Simulation summary

Li7AgGa8Te16 (lithium silver gallium telluride) in P-4, no. 81
functional: DFT (r2SCAN)
D_calc: 4.75 g cm⁻³
energy relative to competing phases: 0 meV atom⁻¹
E_coh: 2.97 eV atom⁻¹

ErSnTe (erbium tin telluride) in P4/nmm, no. 129
functional: DFT (r2SCAN)
D_calc: 8.30 g cm⁻³
energy relative to competing phases: 58 meV atom⁻¹
electronic density of states at the Fermi level N(E_F): 0.44 per eV per atom

antiperovskite BiSr3N
functional: r2SCAN+rVV10
D_calc: 5.74 g cm⁻³
energy relative to competing phases: -173 meV atom⁻¹
E_coh: 3.75 eV atom⁻¹

La6Sn2C (lanthanum tin carbide) in Fm-3m, no. 225
functional: DFT (r2SCAN)
D_calc: 6.65 g cm⁻³
energy relative to competing phases: 12 meV atom⁻¹
E_coh: 4.77 eV atom⁻¹
electronic density of states at the Fermi level N(E_F): 0.71 per eV per atom